First-principles data

When COH(a) → OH(a) + C(a) on the iridium (111) surface is calculated with rev-vdW-DF2 (remark: not checked against measurements), the reaction energy (each species adsorbed separately) is 0.81 eV.

When CH$_{3}$C(CH)O on Si-terminated NiSi$_{2}$(111) is calculated with RPBE//rev-vdW-DF2 (remark: the same calculation in rev-vdW-DF2 missed its lab check), the formation energy (against CH4(g), H2O(g) and H2(g)) is 3.32 eV.

When HBr on amorphous HfO$_{2}$ bearing 6.7 nm⁻² F (non-dissociative adsorption, θ = 0.84 nm⁻²) is calculated with rev-vdW-DF2//r²SCAN+rVV10 (remark: not checked against measurements; one small patch, and a learned potential made the glass; the surface is metastable, as it has a lower form; at best metastable, as a reacted form is lower in r2SCAN+rVV10; a bond of the surface opens), the adsorption energy (negative if bound) is -0.50 eV.

We ran DFT-r2SCAN on NiAl (CsCl prototype) with Ni replaced by W at the Σ5 [001](310) STGB (solute concentration per unit boundary area: 1.29 nm⁻²) and found that its shortest W-Al distance is 2.63 Å, its shortest W-Ni distance is 2.74 Å and its expansion normal to the boundary, relative to the clean one is 0.08 Å.

We ran PBEsol ΔSCF on r²SCAN+rVV10 geometries on a Cl atom (bonded to B; accepting 2 H bonds from N; one of 3 alike) of intact adsorbed BCl3 on AlN(0001), with NH2 on three in four of the top Al atoms and NH3 on the rest (coverage 1.00 per nm²) (remark: its lab check passed, but had no case like this; the slab has an unscreened polarization field; the slab's own field lowers the top's lines by roughly 0.55 eV against the substrate's) and found that its core-level Cl 2p3/2 binding energy (from the vacuum level of the adsorbate-free surface, calibrated to one measured line) is 203.08 eV.

We ran optB88-vdW//rev-vdW-DF2 on AlH$_{3}$ on the (110) surface of molybdenum (remark: the same calculation in rev-vdW-DF2 missed its lab check on binding energies; some starts fell apart, so it may be short-lived) and found that its harmonic free energy of adsorption at 10 Pa (200 °C) is -1.89 eV, its harmonic free energy of adsorption at 10 Pa (300 °C) is -1.65 eV and its harmonic free energy of adsorption at 10 Pa (400 °C) is -1.42 eV.

When the reaction PtF$_{4}$(a) → PtF$_{3}$(a) + F(a) on PtSi(011), Si termination, b < a < c axis convention is calculated with rev-vdW-DF2 (remark: this method puts whole depositions too far uphill), the reaction energy (each species adsorbed separately) is -1.56 eV.

We ran DFT (LDA) on a bilayer of WSSe (S-W-Se from the bottom) on MoSSe (S-Mo-Se from the bottom) in AbA CaC stacking (anion positions in capital letters, lowest plane first, strained to remove the lattice mismatch) (remark: not checked against measurements) and found that its valence band maximum relative to the vacuum above is -4.653 eV and its conduction band minimum relative to the vacuum above is -3.606 eV.